When SnTi2 (P6_3/mmc) (+3% uniaxial strain along [11-20]) is calculated with HSE06, the strain energy per atom is 9.573 meV per atom and the σ_uniaxial (tensile > 0) is 5.697 GPa.

When Cd5NiTi2 (I4/mmm) is calculated with MACE-MPA-0 (machine-learned potential), the ΔEf is 0.04 eV atom⁻¹.